Simulation summary

Crystal & Symmetry & System & Method & Remark & Surface energy per unit area [J/m^2] \\
\hline
orthorhombic Zr3GeO(110) & Cmcm & 13.4 Å slab & r2SCAN+D3(BJ) & - & 2.25 \\
CrB-type VB & Cmcm & (100) surface, 9.0 Å film & LDA & - & 5.01 \\
tetragonal IrPt8(001) & I4/mmm & 5.8 Å slab & optPBE-vdW & doubtful: it includes the strain energy of another functional's geometry & 2.00 \\
hexagonal MnCuGa(10-10) & P-62m & 8.1 Å slab & r2SCAN+rVV10 & doubtful: it includes the strain energy of another functional's geometry & 1.59 \\
tetragonal AgCuTeO(100) & P4/nmm & 7.5 Å slab & r²SCAN & - & 0.22 \\
orthorhombic SrSn2Te3(110) & Pmc2_1 & 12.1 Å slab & MACE-MPA-0 (machine-learned potential) & - & 0.24 \\
monoclinic Li2PbGeS3Se(010) & Cm & 9.2 Å slab & GGA-PBEsol & - & 0.39 \\
tetragonal FeRh2Pt(100) & I-4m2 & 3.8 Å slab & vdW-DF2 & doubtful: it includes the strain energy of another functional's geometry & 1.62 \\
Hf2ZnN & R-3m & (11-20) surface, 9.6 Å film & r2SCAN+SOC & doubtful: it includes the strain energy of another functional's geometry & 2.12 \\
Sc2Ti2Ge2N & I4/mmm & (100) surface, 6.0 Å film & r²SCAN & - & 1.74 \\
rhombohedral Cu7Al(11-20) & R-3m & 3.9 Å slab & GGA-PBEsol & - & 1.75 \\
monoclinic Y2Al3Si2(100) & C2/m & 9.9 Å slab & PET-MAD-S 1.6 (machine-learned potential) & - & 1.21 \\
monoclinic RhCo(001) & C2/m & 8.6 Å slab & GGA-PBEsol & - & 2.74 \\
orthorhombic BaSrCdAs2(110) & Cmc2_1 & 8.7 Å slab & r2SCAN+D4 & - & 0.92 \\
hexagonal PdSn(10-10) & P6_3/mmc & 7.1 Å slab & r²SCAN & - & 0.95 \\
monoclinic ordered In0.5Ga0.5P(010) & Cm & 8.0 Å slab & PBEsol+D3(BJ) & doubtful: it includes the strain energy of another functional's geometry & 1.01 \\